Calculated properties

Within r²SCAN, decohesion between adjacent (100) planes in cubic TaC [Fm3̄m, No. 225] (cleavage across an interplanar gap of 2.23 Å, exposing Ta and C atoms on each side) is found to have a traction at a rigid opening displacement of 1.05 Å of 18.3 GPa, a traction at a rigid opening displacement of 1.4 Å of 10.6 GPa, a traction at a rigid opening displacement of 1.9 Å of 5.14 GPa, a traction at a rigid opening displacement of 2.6 Å of 2.40 GPa and a traction at a rigid opening displacement of 3.6 Å of 0.86 GPa. an isolated neutral P–I atom pair (lowest state found, impact parameter b = 0, vs. Ecm) was studied in scalar-relativistic r2SCAN (remark: not checked against measurements), where its internuclear separation at closest approach for E = 1000 eV equals 0.573 Å and its internuclear separation at closest approach for E = 3000 eV equals 0.3843 Å. A Co-on-Y substitution in monoclinic YAl₃N₄ [Cm, No. 8] (chemically ordered alloy) was studied in r²SCAN, where its number of unpaired spins in charge state +2 equals 0.0, its number of unpaired spins in charge state 0 equals 4, its number of unpaired spins in charge state -1 equals 3, its Co local moment for q = 0 (PAW sphere) equals 2.76 μB and its Co local moment for q = -1 (PAW sphere) equals 2.45 μB. An O atom (bonded to 2 Ga and 1 Zn at 1.85 to 1.93 Å) in InGaZnO₄ quenched into the amorphous state at 3 K ps⁻¹ (quenched structure 7, no defects) was studied in r2SCAN with semicore states (remark: such values missed their lab check; a learned potential made the glass), where its ¹⁷O quadrupolar coupling constant C_Q equals 3.90 MHz. Within ωB97X-D3(BJ), gaseous BH(OEt)⁺ (singlet, cation of: ethoxohydridoboron) is found to have a centre-to-ligand B–H distance of 1.173 Å, a B–O interatomic distance of 1.211 Å and a H–B–O interatomic angle of 180 degrees. Within RPBE on rescaled rev-vdW-DF2 geometries, the In_Si defect in the topmost plane of the Si-terminated (011) surface of PtSi (crystal axes b, a, c in order of increasing length) (remark: the same calculation in rev-vdW-DF2 missed its lab check on pure metals) is found to have an energy change on replacing one silicon atom with indium drawn from gaseous InH₃ less 3/2 H₂, the removed atom going to solid silicon of -2.03 eV and a seg. energy (ref. like site at depth 5.1 Å, negative favors this site) of -1.04 eV. Within PBE0-D3(BJ) on r2SCAN+rVV10 geometries, one Ar atom in a-TiO₂ (at the bottleneck of one simulation cell, within a ring of 5 Ti and 5 O, centered 1.46 Å from the nearest atom of the unperturbed glass, shortest contact Ar···O 2.40 Å) (remark: not checked against measurements; a learned potential made the glass; bonds of the glass change; a lower path may be missing) is found to have a permeation activation energy EP (maximum along the most favorable pathway through the glass, measured from the free gas) of 4.46 eV and an activation energy for diffusion, from the most stable site to the top of the easiest path through the glass of 3.42 eV. the gas-phase dissociative ionization e⁻ + PH2(NHMe) → PH2⁺ + NHMe + 2 e⁻ was studied in r2SCAN-D4//ωB97X-D3(BJ) (remark: not checked against measurements), where its thermodynamic energy threshold E_thr at 0 K equals 12.91 eV. Within transition-state theory on r2SCAN+rVV10 (no better than guessing on published processes), the initial uptake of tricarbonyl(trimethylenemethane)ruthenium after the inhibitor acetylacetone (enol) (100 Pa; a layer with a one-molecule gap in each cell wherever it stays) on adsorbate-free Ru(0001) versus β-phase Si₃N₄(0001) with coverages of 6.0 OH nm⁻² and 6.0 NH nm⁻² (under 10 Pa of precursor) (remark: this method missed its lab check on sticking probabilities; first steps on ideal surfaces, not a film's selectivity; the limits are for a further step that takes 1 s or no time; the slab has a lower form; this approach missed its lab check on selectivity; uptake on Ru(0001) is rough; uptake on hydroxylated Si3N4 may be too low) is found to have a lower bound of log10 of the Ru(0001)-to-hydroxylated-Si₃N₄ uptake-rate ratio at 350 °C of 11.4 and an upper limit of log10 of the uptake rate on Ru(0001) over that on hydroxylated Si₃N₄ at 350 °C of 13.8. Within scalar-relativistic PBE0, an isolated pair of neutral Kr and Rh atoms (lowest electronic state found, classical scattering by the repulsive part of the potential, by centre-of-mass energy) (remark: not checked against measurements) is found to have a transport cross-section σtr at E = 100 eV of 4.63 Å², a transport cross-section σtr at E = 300 eV of 2.99 Å², a transport cross-section σtr at E = 1000 eV of 1.67 Å² and a transport cross-section σtr at E = 3000 eV of 0.868 Å². Within transition-state theory on optB88-vdW//r2SCAN+rVV10, the reaction MoO2Cl2 → MoO2Cl* + Cl* at a full inhibitor layer of pyridine (bound by pyridine → C5H4N* + H*; 3.8 per nm²), less one molecule per cell, on bare C54-TiSi2(001) (1.57 nm² cell, gas at 10 Pa) (remark: not checked against measurements; from a constrained structure, not a true saddle; other bonds change too; the slab has a lower form; with estimated vibrations) is found to have a log10(r_net / s⁻¹) per site at 250 °C, competing reactions neglected of 4.2, a log10(r_net / s⁻¹) per site at 400 °C, competing reactions neglected of 4.2 and a log10(r_net / s⁻¹) per site at 550 °C, competing reactions neglected of 4.1. An O atom (neighbours Ga at 1.83 Å (which has 4 O), In at 2.12 Å (5 O), In at 2.14 Å (6 O); 3.62 Å from the defect) at an O vacancy (charge 0; the missing O was bonded to 2 In and 1 Ga; nearest metals Ga at 1.6 Å, In at 2.0 Å, In at 2.6 Å, In at 2.9 Å and In at 3.7 Å) in amorphous oxide of In and Ga in the atomic ratio 3:1 (broadening of 1 eV, energy axis shifted so the ZnO peak matches experiment) was studied in LAK with a full core hole on r2SCAN geometries (remark: such values missed their lab check; a learned potential made the glass), where its O K-edge absorption onset at a cross section of 0.25 Mb equals 531.93 eV, its O K-edge XAS centroid (528–548 eV) equals 538.32 eV, its O K-edge XANES peak energy (peak 1 of 2) equals 533.9 eV and its O K-edge photoabsorption peak location (no. 2 of 2) equals 536.6 eV. The etch step *Hf + *OH + HCl(g) + H2O(g) → *Hf-Cl + H2O(g) + H2O(g) (HCl turning OH into H2O, with H2O as the proton's relay) on amorphous HfO2 with 6.7 OH per nm² (1.19 nm² cell) was studied in RPBE//r2SCAN+rVV10 (remark: not checked against measurements; one patch of a glass that a learned potential made), where its coadsorption energy of the two molecules before reaction (negative = bound) equals -0.35 eV, its E_rxn, isolated reactants to isolated products equals -0.45 eV, its minimum ΔE_rxn over the sites sampled (separated reactants → separated products) equals -0.64 eV, its energy of the adsorbed product state with respect to the separated reactants equals -0.68 eV and its energy required to desorb both product molecules into the gas phase equals 0.22 eV. gaseous ZrCp(OH)3 was studied in PBE0-D3(BJ), where its shortest Zr-C bond in the coordination sphere of the central atom equals 2.533 Å, its longest Zr-C bond length, centre to ligand equals 2.540 Å, its Zr-O internuclear separation (center-ligand) equals 1.944 Å, its IAO partial charge of the central Zr atom equals 1.59 e and its Bader partial charge on the Zr centre equals 2.54 e. The reaction N2H4 → NH2* + NH2* (dissociative adsorption) on bare Ru(0001) (1.01 nm² cell) was studied in r2SCAN+rVV10, where its d(N–N) at the TS (bond cleaved) equals 1.90 Å and its minimum possible magnitude of the imaginary frequency at the saddle point equals 425 cm-1. an adlayer of atomic Si on Si-terminated IrSi(011) (axes b < a < c) (slab area 1.57 × 10⁻¹⁴ cm² per cell) was studied in r2SCAN+rVV10//rev-vdW-DF2 (remark: not checked against measurements), where its adlayer formation energy per adsorbate at 0.6/nm², with gaseous SiH₄ and H₂ as reference states equals -0.68 eV, its adlayer formation energy per adsorbate at 2.5/nm², with gaseous SiH₄ and H₂ as reference states equals -0.61 eV, its adlayer formation energy per adsorbate at 7.6/nm², with gaseous SiH₄ and H₂ as reference states equals -0.52 eV, its adlayer formation energy per adsorbate at 10.2/nm², with gaseous SiH₄ and H₂ as reference states equals -0.43 eV, its adlayer formation energy per adsorbate at 12.7/nm², with gaseous SiH₄ and H₂ as reference states equals -0.37 eV and its adlayer formation energy per adsorbate at 16.5/nm², with gaseous SiH₄ and H₂ as reference states equals -0.28 eV.